DFT results

| Crystal | Space group | Theory | Result |
|---|---|---|---|
| La<sub>5</sub>Ir<sub>2</sub>Au<sub>2</sub> | Cmce | r2SCAN meta-GGA | nearest-neighbour La–Ir distance 2.97 Å; nearest-neighbour La–Au distance 3.19 Å |
| NdAuAl | Pnma | r2SCAN meta-GGA | nearest-neighbour Au–Al distance 2.66 Å; nearest-neighbour Nd–Au distance 3.11 Å |
| Ti<sub>11</sub>Rh<sub>4</sub>Zn<sub>9</sub> | Cmmm | r2SCAN meta-GGA | nearest-neighbour Ti–Rh distance 2.50 Å; shortest Zn–Zn bond length 2.66 Å; nearest-neighbour Rh–Zn distance 2.70 Å; nearest-neighbour Ti–Zn distance 2.71 Å |
| Cs<sub>2</sub>LaYSe<sub>4</sub> | P2/m | r²SCAN+rVV10 | nearest-neighbour Y–Se distance 2.90 Å; nearest-neighbour La–Se distance 3.01 Å; nearest-neighbour Cs–Se distance 3.55 Å |
| MgMnBr<sub>6</sub> | P-31m | r²SCAN+U+rVV10 | nearest-neighbour Mn–Br distance 2.48 Å; nearest-neighbour Mg–Br distance 2.64 Å |
| KCaVCl<sub>6</sub> | P-31c | r²SCAN+U+rVV10 | nearest-neighbour V–Cl distance 2.40 Å; nearest-neighbour Ca–Cl distance 2.72 Å; nearest-neighbour K–Cl distance 3.07 Å |
| FrGdZnTe<sub>3</sub> | Cmcm | r²SCAN+rVV10 | nearest-neighbour Zn–Te distance 2.64 Å; nearest-neighbour Gd–Te distance 3.08 Å; nearest-neighbour Fr–Te distance 3.88 Å |
| Ra2MnPuO6 | Fmmm | r²SCAN+U | nearest-neighbour Mn–O distance 1.93 Å; nearest-neighbour Pu–O distance 1.99 Å; nearest-neighbour Ra–O distance 2.96 Å |
| BaRuSn<sub>3</sub> | I4mm | r2SCAN meta-GGA | nearest-neighbour Ru–Sn distance 2.56 Å; nearest-neighbour Ba–Sn distance 3.55 Å |
| K<sub>3</sub>AgCd<sub>2</sub>Cl<sub>9</sub> | P-3m1 | r²SCAN+rVV10 | nearest-neighbour Ag–Cl distance 2.55 Å; nearest-neighbour Cd–Cl distance 2.56 Å; nearest-neighbour K–Cl distance 3.54 Å |
| Ti<sub>6</sub>IrAl | Amm2 | r2SCAN meta-GGA | nearest-neighbour Ti–Ir distance 2.71 Å; shortest Ti–Ti bond length 2.72 Å; nearest-neighbour Ti–Al distance 2.75 Å |
| Rb2LiCoO4 | Fddd | r²SCAN+U | nearest-neighbour Co–O distance 1.73 Å; nearest-neighbour Li–O distance 1.88 Å; nearest-neighbour Rb–O distance 2.94 Å |
| Hf2CoRh | Fm-3m | r2SCAN meta-GGA | nearest-neighbour Hf–Co distance 2.79 Å; nearest-neighbour Hf–Rh distance 2.79 Å |
| cubic perovskite CsCaH<sub>3</sub> | - | r2SCAN meta-GGA | nearest-neighbour Ca–H distance 2.30 Å; nearest-neighbour Cs–H distance 3.25 Å |
| Sc4Co2RhZn | R-3m | r2SCAN meta-GGA | nearest-neighbour Sc–Rh distance 2.73 Å; nearest-neighbour Sc–Co distance 2.76 Å; nearest-neighbour Sc–Zn distance 2.80 Å |
| SrCu<sub>2</sub>(SeO<sub>3</sub>)<sub>2</sub>Cl<sub>2</sub> | P2<sub>1</sub> | r²SCAN+U | nearest-neighbour Se–O distance 1.69 Å; nearest-neighbour Cu–O distance 1.93 Å; nearest-neighbour Cu–Cl distance 2.32 Å; nearest-neighbour Sr–O distance 2.50 Å |